Calculated properties

Q: What does HSEsol give for a divacancy (V2) (VGe–VGe) in germanium (energetically preferred configuration in each charge state) (remark: the spin is unsure)?
A: The ε(0/2-) − Ev is 0.15 eV, the linear pressure coefficient of ε(0/-2) − E_VBM is -8 meV/GPa and the pressure dependence of the (0/-2) level depth below EC, d(EC − ET)/dP is 57 meV/GPa.